Computed values

When Bi2Ru2O7 (space group Fd-3m, cubic) (biaxially strained by -1% in the (110) plane) is calculated with DFT-LDA, the mean atomic volume is 11.7 Å3/atom.

We ran revPBE on a sheet of Re2Se3S (on the lattice of Ta2Se3S) and found that its magnetic moment is 0.06 μB/atom.

We ran r²SCAN on W2Ti2SeTe7 (space group P3m1, trigonal) (remark: doubtful: it includes the strain energy of another functional's geometry) and found that its formation energy from the elements is -0.41 eV/atom.

We ran GGA-PBE on kesterite Cu2ZnSnS4 and found that its unit-cell edge length a is 5.470 Å, its lattice constant c is 10.94 Å, its theoretical density is 4.460 g cm⁻³, its mean nearest-neighbour (NN) spacing is 2.345 Å, its shortest bond length from Sn to its first coordination sphere is 2.470 Å and its distance from Sn to its farthest first-shell neighbor is 2.470 Å. Experiment gives it a = 5.434, c = 10.856 Å (kesterite, single crystal, single-crystal XRD) and a density of 4.404 g/cm³ (single crystal).

We ran HSE06@PBE on zinc-blende SnC (space group F-43m) and found that its calculated direct band gap is 1.546 eV.

When HfZr2CN2 (space group I4mm, tetragonal) is calculated with GGA-PBE, the unit-cell edge length a is 3.256 Å, the lattice constant c is 13.92 Å, the theoretical density is 9.027 g cm⁻³ and the mean nearest-neighbour (NN) spacing is 2.286 Å.

We ran HSE on a sheet of P2SeS2 (on the lattice of As2SeS2) and found that its calculated direct band gap is 3.307 eV.

We ran GGA-PBEsol on Ba3HfTi2O9 (space group Cmm2) and found that its minimum optical phonon frequency ω_min at the Γ point (imaginary modes negative) is 89.54 cm^-1.